Calculated properties

At the GGA-PBEsol level, Cd in I4/mmm shows a D_calc of 8.727 g/cc, a mean NN distance of 2.906 Å, an a-axis lattice constant of 3.837 Å, a unit-cell edge length c of 2.906 Å and a Cd-site bond length averaged over the 8 nearest neighbours of 3.035 Å. In experiments on Cd (hcp, P63/mmc), the density is 8650 kg/m³ (293 K).